Simulation summary

With r2SCAN, we obtain for GaAlAs₂ (No. 156) a compression modulus of 74 GPa.

With PET-MAD-S 1.6+D3(BJ) (machine-learned potential), we obtain for CdGa₂S₄ (No. 227) a compression modulus of 85 GPa.

Calculations on Zn5Hg2SeTe6 (Imm2) with PET-MAD-S 1.6+D3(BJ) (machine-learned potential) yield a compression modulus of 48 GPa.

With r2SCAN, we obtain for NaLaSn₂O₆ (No. 225) (pressure: 12 GPa) a compression modulus of 229 GPa.

With PBE, we obtain for SnSi₃O₈ (No. 25) a compression modulus of 232 GPa.

Calculations on HgMg₃S₂Se₂ (No. 35) with PBEsol yield a compression modulus of 53 GPa.

Calculations on Cd₃Hg₃S₄Se₂ (No. 8) with SevenNet-0 (machine-learned potential) yield a compression modulus of 47 GPa.

Calculations on Zn₂SeTe (No. 160) with MACE-MPA-0 (machine-learned potential) yield a compression modulus of 49 GPa.

Calculations on Al₂NP (No. 115) with PBE yield a compression modulus of 121 GPa.

Calculations on 2H-WSe₂ with rev-vdW-DF2 yield a compression modulus of 51 GPa. In the lab, it shows a bulk modulus of 72 GPa.

Calculations on TiGeSi₄N₈ (No. 82) with GFN1-xTB (tight binding) yield a compression modulus of 182 GPa.

Calculations on 2H-InAs with WC yield a compression modulus of 57 GPa. When InAs (4-coordinated, F-43m) is measured, the bulk modulus is 59.2 GPa.